Computed values

Formula  Symmetry  System  Theory  Result
InGa2Te4  Pm  -  SCAN+rVV10  density of states within about 0.4 eV of the Fermi level 0.178 states/eV per atom
Ge2Sn2STe3  P4/mmm  -  r²SCAN  lattice constant a 4.272 Å; lattice constant c 12.17 Å; density 5.964 g/cm³; mean distance to the nearest neighbour 2.953 Å
RhBiSe  P213  at 6 GPa  HSE06  volume 19.8 Å³ per atom
BaMn3O4  Cmmm  -  PBEsol  net moment 1.32 μB per atom